Calculations on a Ga atom (with a share of the trapped electrons; neighbours O at 1.89, 1.89 and 2.02 Å; nearest metal Zn at 2.38 Å; 1.96 Å from the defect) at an O vacancy (charge 0; the missing O was bonded to 1 In, 1 Ga and 2 Zn; nearest metals Zn at 1.5 Å, Ga at 2.0 Å, Zn at 2.3 Å, In at 2.9 Å and Ga at 3.3 Å) in amorphous InGaZnO4 with r2SCAN ΔSCF (remark: not checked against measurements; a learned potential made the glass) yield a core-level Ga 2p binding-energy shift (relative to its element's mean in the defect-free film) of -0.62 eV.